We ran r2SCAN+SOC on hole carriers in tetragonal Ga$_{2}$Se$_{3}$ in I4$_{1}$md, tetragonal and found that its maximum S²σ/τ at 300 K is 7.5 ×10¹⁰ W/(m K² s), its maximum S²σ/τ at 600 K is 22 ×10¹⁰ W/(m K² s) and its maximum S²σ/τ at 900 K is 34 ×10¹⁰ W/(m K² s). When negative charge carriers (e⁻) in orthorhombic Ba$_{2}$Ta$_{2}$O$_{7}$ in Cmcm, orthorhombic is calculated with r2SCAN+SOC, the maximum PF/τ at 300 K with a Seebeck coefficient of at least 100 μV/K in magnitude is 4.7 ×10¹⁰ W/(m K² s). When hole carriers in monoclinic Sr$_{2}$InSbO$_{6}$ in P2$_{1}$/c, monoclinic is calculated with r2SCAN+SOC, the maximum S²σ/τ at 300 K is 15 ×10¹⁰ W/(m K² s), the maximum S²σ/τ at 600 K is 24 ×10¹⁰ W/(m K² s) and the maximum S²σ/τ at 900 K is 25 ×10¹⁰ W/(m K² s). When holes in Ba8SrB6N12 in Pm-3m is calculated with r2SCAN+SOC, the maximum S²σ/τ at 300 K is 21 ×10¹⁰ W/(m K² s), the maximum S²σ/τ at 600 K is 49 ×10¹⁰ W/(m K² s) and the maximum S²σ/τ at 900 K is 60 ×10¹⁰ W/(m K² s).